Simulation summary

orthorhombic Ta-Pt compound TaPt in Pmma by DFT-r2SCAN → first-shell Ta bond distance (max.) 2.951 Å
weberite-type La<sub>3</sub>TaO<sub>7</sub>, -0.5% [100] uniaxial strain by DFT-r2SCAN → first-shell Ta bond distance (max.) 2.004 Å, mean lateral strain ε<sub>lat</sub> 0.198 %
wolframite indium orthotantalate in P2/c, +0.5% [010] uniaxial strain by DFT-r2SCAN → first-shell Ta bond distance (max.) 2.130 Å, mean lateral strain ε<sub>lat</sub> -0.159 %
orthorhombic Ta-Pd compound TaPd<sub>5</sub> in Cmmm, +2.4% equibiaxial strain in (010) by DFT-r2SCAN → first-shell Ta bond distance (max.) 2.865 Å, strain perpendicular to the (010) plane -2.846 %
monoclinic tantalum selenide (Ta<sub>2</sub>Se<sub>3</sub>) in P2<sub>1</sub>/m, -1.2% equibiaxial strain in (100) by DFT-r2SCAN → first-shell Ta bond distance (max.) 3.038 Å, strain perpendicular to the (100) plane 0.743 %
orthorhombic Ti-Ta-Mo compound Ti<sub>2</sub>TaMo<sub>3</sub> in Cmmm by DFT-r2SCAN → first-shell Ta bond distance (max.) 2.766 Å
orthorhombic V-Ta-Sn compound V<sub>2</sub>TaSn in Cmcm, -1.5% equibiaxial strain in (001) by DFT-r2SCAN → first-shell Ta bond distance (max.) 3.342 Å, strain perpendicular to the (001) plane 1.122 %
orthorhombic Ta-V compound Ta<sub>2</sub>V<sub>3</sub> in Fmmm, at 12 GPa by DFT-r2SCAN → first-shell Ta bond distance (max.) 3.286 Å, volumetric change -5.437 %